{"compound": "Ni(iPr-amd)2 adsorbed on Al/Ni-terminated NiAl(110) precovered with 12.2 Al per nm²", "system": "1.64 nm² cell, iPr-amd: N,N'-diisopropylacetamidinate", "method": "rev-vdW-DF2", "remark": "this method missed its lab check on clean surfaces; it binds differently on the clean surface", "weakening of adsorption relative to the clean surface (positive if weaker) [eV]": 0.21}
{"compound": "gallium-doped wurtzite Al₀.₆₇Sc₀.₃₃N (16.7% of cation sites)", "system": "film orientation (0001), 0% biaxial strain, Al₂₄Sc₁₆Ga₈N₄₈ simulation cell, one quasi-random structure", "method": "GGA-PBEsol", "remark": "not checked against measurements", "clamped static relative permittivity perpendicular to the c axis": 10.30, "static relative permittivity εr along c at constant strain": 13.91}
{"compound": "hydroxylated m-ZrO₂(001), OH_br density = 7.5 nm⁻² (br = bridging)", "system": "reaction O-H* + AlMe2(OiPr) → O-AlMe(OiPr)* + CH4 (first ligand exchange), A = 1.07 nm² per surface cell", "method": "HSE06-D3(BJ)//r2SCAN+rVV10", "remark": "r2SCAN+rVV10 missed its lab check on barriers", "Ea from the adsorbed state [eV]": 0.80, "apparent barrier referenced to separated reactants [eV]": -2.05, "reverse barrier from the adsorbed products [eV]": 1.00}
{"compound": "bare (0001) surface of α-Al₂O₃", "system": "reaction Al(CF3COO)3* + 3 H* (on O) → Al vacancy holding 3 H + Al(CF3COO)3(g) at a top Al atom (originally bonded to 3 O), surface area of 1.37 nm² per cell", "method": "ωB97M-V//r2SCAN+rVV10", "remark": "not checked against measurements; a state may be metastable", "etch product desorption energy [eV]": 6.18}
{"compound": "(11-20) 180° domain wall in wurtzite MgSe", "system": "(11-20) armchair IDB, εxx = εyy = +3% with z ∥ c", "method": "r2SCAN+rVV10", "⟨d(Mg)⟩ in the domain interior [Å]": 2.597, "mean bond length dav of Mg in the domain-wall layer [Å]": 2.600, "mean magnesium bond length at the transition state of the moving domain wall [Å]": 2.620}
{"compound": "Al", "space_group": "Fm-3m", "system": "compression ∥ [100], all other σij = 0", "method": "r²SCAN", "transverse strain along [010] at 0.8% compressive strain [%]": 0.3, "transverse strain along [010] at 2% compressive strain [%]": 0.7, "transverse strain along [010] at 4% compressive strain [%]": 1.4, "transverse strain along [010] at 6% compressive strain [%]": 2.3, "transverse strain along [010] at 8% compressive strain [%]": 3.3, "transverse strain along [010] at 10% compressive strain [%]": 4.3}
{"compound": "S at the Σ3 (111)[1-10] symmetric tilt grain boundary (coherent twin) in fcc Ir", "system": "substituting for Ir, 5.21 solute atoms per nm²", "method": "PBEsol + Landauer transport", "remark": "the same calculation in r2SCAN missed its lab check on pure metals' clean boundaries; may not be converged", "solute contribution to the specific grain boundary resistance [fΩ m²]": 0.495, "area-normalized resistance [fΩ m²]": 0.591, "R̄ [%]": 53.1, "Landauer G/A [×10¹⁵ S/m²]": 0.8982}
{"compound": "hydroxylated monoclinic HfO2(-111), with 2.3 terminal OH and 2.3 bridging OH per nm²", "system": "O atom (bonded to H and C, and to Hf of the surface; donating an H bond to O) of intact adsorbed EtOH, coverage 0.76 per nm²", "method": "r2SCAN ΔSCF on r2SCAN+rVV10 geometries", "remark": "not checked against measurements", "core-level O 1s binding-energy shift (relative to O bonded to H and C in gaseous EtOH) [eV]": -0.94, "initial-state part of the O 1s shift (relative to O bonded to H and C in gaseous EtOH) [eV]": 1.05, "final-state (screening) part of the O 1s shift (relative to O bonded to H and C in gaseous EtOH) [eV]": -1.99}
{"compound": "PH₃ on bare C-type (bixbyite) In₂O₃(111)", "system": "intact molecule, surface coverage 0.56 nm^-2", "method": "rev-vdW-DF2//r2SCAN+rVV10", "remark": "not checked against measurements; electrons probably enter the slab's conduction band, so it's sensitive to the cell and method; a lower structure may have been missed; a bond of the surface opens", "Ead (negative values indicate attraction to the surface) [eV]": -1.25}
{"compound": "neutral hydrolysis of the Si–H bond of SiGe in aqueous media (cluster model: Si(GeH₃)₃–H)", "system": "+3 explicit H2O, pure H2O, associative", "method": "B3LYP-D4/C-PCM", "remark": "this method missed its lab check", "Gibbs energy change at 25 °C on going from the structure at the foot of the ωB97M-V barrier to the one at its top [kJ/mol]": 152.5}
{"compound": "a free-standing (111) film of 5 cation layers cut from monoclinic (P21/c) Hf0.5Zr0.5O2", "system": "Hf and Zr in alternate planes, 1×2 cell, bare", "method": "one-shot HSE06 on r2SCAN+rVV10 orbitals and geometries", "remark": "this method missed its lab check; the k-mesh can miss a band edge", "bulk-referenced ionization potential (average of the two surfaces) [eV]": 8.00}
{"compound": "(2×1)-reconstructed Si(100) surface with each dimer capped by one NH₂ and one H and all NH₂ on the same side of the row", "system": "band of the symmetric Mo-O stretch of O bonded to Mo (one mode per cell) at the reacting site after the step N-H* + MoO2Cl2 → N-MoO2Cl* + HCl, in-plane cell area of 1.2 nm²", "method": "r2SCAN+rVV10", "remark": "the product may have lower forms", "mean bond length ⟨r⟩ of the stretching bonds [Å]": 1.693, "interatomic force constant along the bond axis, from the Cartesian Hessian [eV/Å²]": 48.2}
{"compound": "amorphous SiOₓ with x = 1.75 (modelled as Si40O70)", "system": "reaction Si-Si + HF → Si-F + H-Si of one molecule with one Si-Si bond, at one 2.32 Å bond picked as typical, with the attacked Si bonded to 3 O and 1 Si, and the leaving Si to 2 O and 2 Si at angles of 106°, 106° and 117° to the bond, in the product", "method": "r2SCAN+rVV10", "remark": "the glass is a bond-switching model", "Bader charge on Si at the site of attack [e]": 3.27, "Bader effective charge of the departing Si atom [e]": 2.33, "AIM charge on the fluorine atom from the reactant molecule [e]": -0.86, "QTAIM charge of the transferred H atom [e]": -0.68}
{"compound": "isolated system of one neutral manganese atom and one neutral xenon atom", "system": "lowest state found, classical two-body scattering using the repulsive portion of V(R), COM collision energy", "method": "scalar-relativistic Hartree-Fock", "remark": "not checked against measurements", "momentum transfer cross-section σmt at a collision energy of 100 eV [Å²]": 4.88, "momentum transfer cross-section σmt at a collision energy of 300 eV [Å²]": 2.93, "momentum transfer cross-section σmt at a collision energy of 1000 eV [Å²]": 1.52, "momentum transfer cross-section σmt at a collision energy of 3000 eV [Å²]": 0.793}
{"compound": "homogeneous gas-phase silylation step WOCl₄ + SiH₄ → WO(SiH₃)Cl₃ + HCl", "method": "ωB97X-D3(BJ)", "reaction entropy ΔSr (298 K, 1 bar) [J/(mol K)]": 17.1, "zero-point energy correction to the reaction enthalpy [kJ/mol]": -1.0}
{"compound": "PtSi (platinum silicide)", "space_group": "Pnma", "system": "freestanding nanowire (growth direction [010], diameter 0.57 nm), 6 atoms/cell, cell formula Pt₃Si₃", "method": "RPBE on rescaled r2SCAN geometries", "remark": "this method missed its lab check on elements' work functions; run without spin, though it may be magnetic", "work function Φ [eV]": 4.53}